Calculated properties

formula; symmetry; case; theory; result
WAl5; P6_322; substitutional Mn on the W site (MnW), on 1 of 6 sublattice sites; DFT-LDA; density of states N(E) averaged over approximately E_F ± 0.4 eV 0.221 states/eV per atom
RhCoPt2(11-20); R-3m; film 9.4 angstroms in thickness; MACE-MPA-0 (machine-learned potential); specific surface energy 2.19 J m⁻²